Computed values

At the GFN1-xTB (tight binding) level, InGaAlP3 (P3m1) shows a B_0 of 71 GPa.
At the non-SCC DFTB (tight binding) level, α-cristobalite SiO2 (P41212) (-0.5% uniaxial strain along [001]) shows a lowest ω_opt(Γ) (< 0 if imaginary) of 38.87 1/cm.